First-principles data

## GaCuBr₄ in P2/m, No. 10
HSE06 results
calculated minimum direct band gap: 1.669 eV

## Nb₃TaAs₂P₂ in Pmm2, No. 25
r²SCAN results
electronic density of states near the Fermi level (within about 0.4 eV): 0.231 states/eV per atom

## PbGe11 in P3m1, neutral Ge vacancy (site 3 of 11), 48-atom cell
r²SCAN results
average outward displacement of the defect's nearest neighbors: -0.611 angstrom
maximum host-atom displacement: 2.361 angstrom

## PtHfSi in Pnma, No. 62
HSE06 results
calculated highest occupied to lowest unoccupied eigenvalue gap: 0.000 eV

## In₂Co₃S₂ in R-3m, No. 166, neutral In-on-Co antisite (In_Co), 28-atom cell, from the pure elements
r²SCAN results
defect formation enthalpy ΔHf: 1.47 eV

## Ta₂HfSi₆ in C222, No. 21, neutral vacancy on the Ta sublattice (V_Ta), 36-atom cell
r²SCAN results
average outward displacement of the defect's nearest neighbors: -0.056 angstrom
maximum host-atom displacement: 0.144 angstrom

## BN, Sn replacing B (Sn_B) in a sheet, under +1.6% of biaxial strain in its plane, 1 in 16
LDA results
remark: doubtful: it includes the strain energy of another functional's geometry
substitution energy: 5.74 eV

## Th₂SbO₂I in P4mm, No. 99, Se replacing I (Se_I), 1 in 4
GGA-PBEsol results
a-axis lattice constant: 4.096 angstrom
cell length c: 7.498 angstrom
⟨dNN⟩ (dopant site, 13-fold coordination): 3.356 angstrom
per-atom volume change ΔV/V0: -2.035 %

## InSb-I(1 1 0) slab, 11.6 Å film
PET-MAD-S 1.6 (machine-learned potential) results
specific surface energy: 0.47 J m-2

## AlGaIn₂P₄ in Pmm2, No. 25
GGA-PBE results
bulk modulus B: 69 GPa

## Li3FeN2 in C2/c
GGA-PBE results
electronic density of states near the Fermi level (within about 0.4 eV): 0.354 states/eV per atom
spin polarisation near the Fermi level: -40.63 %
highest spin moment of any atom: 0.805 μ_B

## MoW₃Te₈ in Pm, No. 6
optB86b-vdW results
electronic density of states near the Fermi level (within about 0.4 eV): 0.317 states/eV per atom

## Zn₂CdS₂Te in P3m1, No. 156, Cl replacing S (Cl_S) (site 1 of 4), 1 in 12
PBE+D4 results
remark: doubtful: it includes the strain energy of another functional's geometry
substitution energy: 0.88 eV

## GaAlO3 in R3c, (11-20) surface, 7.3 Å film
PBE+D3(BJ) results
valence band maximum below the vacuum level: 7.03 eV

## nickeline (NiAs) in P63/mmc, (10-10) surface, 12.6 Å film
GGA-PBE results
calculated VBM–CBM gap: 0.00 eV
experiment: bulk NiAs (niccolite, P63/mmc): band gap = 0 eV (metallic, no gap)

## In₃PAsSb, (100)-cut slab, about 9 Å thick ({100} on the underlying tetragonal axes)
HSE06@PBE results
valence band maximum below the vacuum level: 5.00 eV